[DFT-r2SCAN] hexagonal Ag2Au3Bi3 [P63/mcm, No. 193]: electronic DOS in a window of about ±0.4 eV centered on the Fermi energy = 0.370 states/eV per atom